## O vacancy plus Cl close to the interface between orthorhombic-phase Hf0.5Zr0.5O2(100) and amorphous Al2O3, 0.0 Å into the a-Al2O3 from interface 1
HSE06 results
remark: one site in one model; this method missed its lab check
isotropic part of the 91Zr hyperfine tensor at the atom with the largest spin, charge state 0: 108.0 MHz